Calculated properties

At the PET-MAD-S 1.6 (machine-learned potential) level, InBAl3N5 [R3m] shows a formation enthalpy of -1.0 eV per atom.

According to optB88-vdW, MgLuNi2P2 [P-3m1] (remark: doubtful: it includes the strain energy of another functional's geometry) has a formation enthalpy of -0.9 eV per atom.

At the vdW-DF-cx level, Zr3Te5Se [R3] shows a formation enthalpy of -1.0 eV per atom.

At the AM05 level, Sr2YInAg2Se6 [Cm] (remark: doubtful: it includes the strain energy of another functional's geometry) shows a formation enthalpy of -1.3 eV per atom.

According to hybrid DFT (HSE06), Sr2Au2PAs [P-6m2] has a formation enthalpy of -1.0 eV per atom.

According to rev-vdW-DF2, RbK2LuBr6 [R3] has a formation enthalpy of -2.1 eV per atom.

According to DFT (r2SCAN), Nb2Ni3 [Immm] has a formation enthalpy of -0.2 eV per atom.

At the DFT (r2SCAN) level, orthorhombic TaNi3 shows a formation enthalpy of -0.3 eV per atom.

At the DFT (PBEsol) level, Sr2CaGaN3 [P4/mmm] shows a formation enthalpy of -0.7 eV per atom.

According to PET-OMAD-S (machine-learned potential), B5N3P2 [Cm] has a formation enthalpy of -0.6 eV per atom.

At the DFT-LDA level, Ga2Al3 [R-3m] shows a formation enthalpy of 0.0 eV per atom.

According to optB88-vdW, Pt3S2Se4 [P-3m1] has a formation enthalpy of -0.4 eV per atom.

According to vdW-DF3-opt1, BiAsSe3 [R3m] (remark: doubtful: it includes the strain energy of another functional's geometry) has a formation enthalpy of -0.2 eV per atom.

At the DFT (PBEsol) level, CsPdBr3 [C2/m] shows a formation enthalpy of -1.1 eV per atom.

According to DFT (r2SCAN), B2 MnRh has a formation enthalpy of -0.4 eV per atom.

At the RPA@r2SCAN level, VMoN2 [P-3m1] shows a formation enthalpy of -0.8 eV per atom.